Calculated properties

Crystal	Case	Theory	Remark	Thermochemical threshold energy at 0 K [eV]
gas-phase dissociative ionization e⁻ + Ta(NtBu)(NEtMe)3 → Ta(NtBu)(NEtMe)2⁺ (rearranged) + NEtMe + 2 e⁻	-	PBE0-D3(BJ)//ωB97X-D3(BJ)	not checked against measurements	9.42
gas-phase dissociative electron attachment e⁻ + InMe(OMe) → In(OMe) + CH3⁻	-	r2SCAN-D4//ωB97X-D3(BJ)	not checked against measurements	0.77
CoO + F⁺ + 2e⁻ channel in the electron ionization of gas-phase CoOF	-	r2SCAN-D4//ωB97X-D3(BJ)	not checked against measurements	22.73
gas-phase dissociative electron attachment e⁻ + n-C3F7OCH3 → CH3OCF2CFCF3⁻ + F	parent molecule: heptafluoropropyl methyl ether	B2GP-PLYP-D3(BJ)//ωB97X-D3(BJ)	not checked against measurements	2.71
gas-phase dissociative ionization e⁻ + InMe3(NH3) → InMe2(NH3) + CH3⁺ + 2 e⁻	-	PBE0-D3(BJ)//ωB97X-D3(BJ)	not checked against measurements	12.71
gas-phase dissociative ionization e⁻ + BH2(vinyl) → BH2 + C2H3⁺ + 2 e⁻	-	CCSD(T)//ωB97X-D3(BJ)	not checked against measurements	13.60
gas-phase dissociative ionization e⁻ + Si(OH)3(OMe) → Si(OH)2(OMe) + OH⁺ + 2 e⁻	-	PBE0-D3(BJ)//ωB97X-D3(BJ)	not checked against measurements	18.58
the gas-phase dissociative ionization e⁻ + InCl3(NCMe) → InCl3 + MeCN⁺ + 2 e⁻	NCMe: acetonitrile	r2SCAN-D4//ωB97X-D3(BJ)	not checked against measurements	12.63
fragmentation of gaseous Co(CO)2(NO) into Co(CO)2 and NO⁻ upon electron capture	-	B2GP-PLYP-D3(BJ)//ωB97X-D3(BJ)	not checked against measurements; the double hybrid and the other functionals disagree; spin-contaminated	0.46
gas-phase ion-pair dissociation e⁻ + WOF → WO⁺ + F⁻ + e⁻	-	CCSD(T)//ωB97X-D3(BJ)	not checked against measurements	10.35
gas-phase ion-pair dissociation e⁻ + WS3 → WS2⁺ + S⁻ + e⁻	-	PBE0-D3(BJ)//ωB97X-D3(BJ)	not checked against measurements	10.74
gas-phase NH3⁺ formation via e⁻ + AlH(NH3) → AlH + NH3⁺ + 2e⁻	-	ωB97M-V//ωB97X-D3(BJ)	not checked against measurements	10.60
gas-phase dissociative electron attachment e⁻ + AlCpMe2 → AlMe2 + Cp⁻	-	B2GP-PLYP-D3(BJ)//ωB97X-D3(BJ)	not checked against measurements	1.54
gas-phase dissociative electron attachment e⁻ + GaMe(nBu) → Ga(nBu) + CH3⁻	-	ωB97M-V//ωB97X-D3(BJ)	not checked against measurements	1.38
dissociative electron ionisation of an isolated LaH2(OH) molecule into LaH(OH)⁺, atomic hydrogen and 2 outgoing electrons	-	PBE0-D3(BJ)//ωB97X-D3(BJ)	not checked against measurements	8.01
dissociative electron capture by gaseous BaH2 to give BaH⁻ and atomic hydrogen	-	ωB97M-V//ωB97X-D3(BJ)	not checked against measurements	1.77
neutral loss of CF3 on electron ionization of gaseous (CF3)2CO (products: CF3CO⁺ + CF3 + 2 e⁻)	parent molecule: hexafluoroacetone	ωB97M-V//ωB97X-D3(BJ)	-	12.09
gas-phase ion-pair formation e⁻ + GeEt → Ge⁻ + C2H5⁺ + e⁻	-	PBE0-D3(BJ)//ωB97X-D3(BJ)	not checked against measurements	9.25
gas-phase reaction e + SeS → Se⁺ + S + 2e	-	ωB97M-V//ωB97X-D3(BJ)	not checked against measurements	13.47
the gas-phase dissociative electron attachment e⁻ + MoO2Cl2(NMe3) → MoO2Cl(NMe3)⁻ + Cl	-	r2SCAN-D4//ωB97X-D3(BJ)	not checked against measurements; a ground state's spin is unsure	2.79
gas-phase DEA pathway of WCl(NH2) with WCl⁻ as the ionic fragment and NH2 as the neutral fragment	-	PBE0-D3(BJ)//ωB97X-D3(BJ)	not checked against measurements; a ground state's spin is unsure	2.77
CCl2 + I⁺ + 2e⁻ channel in the electron ionization of gas-phase CCl2I	-	B2GP-PLYP-D3(BJ)//ωB97X-D3(BJ)	not checked against measurements	11.97
the gas-phase ion-pair formation e⁻ + Ga(OEt) → Ga⁺ + OEt⁻ + e⁻	-	PBE0-D3(BJ)//ωB97X-D3(BJ)	not checked against measurements	8.45
the gas-phase ion-pair formation e⁻ + GeHF → GeF⁺ + H⁻ + e⁻	-	ωB97M-V//ωB97X-D3(BJ)	not checked against measurements	9.47